DFT results

Compound  Space group  System  Method  Remark  Result
Ti2IrGe2 (titanium iridium germanide)  P4/mbm, No. 127  -  MS0  doubtful: it includes the strain energy of another functional's geometry  formation energy -0.71 eV per atom
Pb2Cs2AsP  R3m, No. 160  -  HSE06 hybrid DFT  -  formation energy -0.34 eV per atom
BeHg3S4 (beryllium mercury sulfide)  P-43m, No. 215  -  TASK  -  hole mass (harmonic mean over directions) 0.901 m_e
Bi4Cd4Sr3BaS2  Amm2, No. 38  P = 6 GPa  optPBE-vdW  doubtful  density of states within about 0.4 eV of the Fermi level 0.310 states/eV per atom